Simulation summary

According to r²SCAN on r²SCAN+rVV10 geometries, a surface In atom (bonded to 5 O, and to F of the adsorbate; 1.2 Å below the adsorbate-free surface's top heavy atom; one of 4 alike) beside reacted ClF3 (split into ClF2 (on In and O) and F (on In)) on bare (111) slab of bixbyite-phase In2O3 (surface concentration Γ = 0.56 nm⁻²) (remark: other products may be lower) has a Bader charge of In (ground state) of 1.97 e, a Bader charge of In (with the core hole, counting its charge) of 2.42 e and a range of the initial-state In 3d5/2 shifts over the like atoms (highest less lowest) of 0.35 eV. At the DFT (r2SCAN) level, one added atom of indium in cobalt disilicide (CoSi2) (space group Fm-3m, no. 225) (Si-site kick-out, with the displaced Si kept in the cell) shows a Bader charge of In of 0.52 e, a magnetic moment of In of 0 μB, a relaxation volume of 21.5 Å³, a shortest In-Co distance of 2.44 Å and a shortest In-Si distance of 2.51 Å. At the DFT (r2SCAN) level, In on P's site in zinc-blende InP (space group F-43m) (charge -2) shows a Bader charge of In (one atom 0.0 Å from the defect's centre) of -0.15 e, a Bader charge of In (mean over 4 atoms 2.6 Å from the defect's centre) of 0.54 e, a Bader charge of P (mean over 3 atoms 4.2 Å from the defect's centre) of -0.83 e and a Bader charge of P (mean over 8 atoms 4.3 Å from the defect's centre) of -0.83 e.